Formula; System; Functional; Shortest Al-Mo contact [Å]; Aluminum solute charge by Bader partitioning [e]; Normal expansion relative to the clean grain boundary [Å]
Al-decorated Σ3 (111)[1-10] STGB of BCC Mo; replacing Mo, 5.82 solute atoms per nm²; r2SCAN; 2.84; 0.93; -0.07